DFT results

CoNiCu₄Al₄ (Cm, #8), [001] axis strained uniaxially by -1% by PBEsol -> calculated band-gap energy 0.00 eV
AgPbSeF (P4/nmm, #129), ε_biax = +2% in the (001) plane by WC -> calculated band-gap energy 1.12 eV
Y₃ScGa₄O₁₂ (Pm, #6) by r2SCAN -> calculated band-gap energy 4.81 eV
AgAuBr₄ (C2/m, #12) by PBE0-1/3 -> calculated band-gap energy 2.20 eV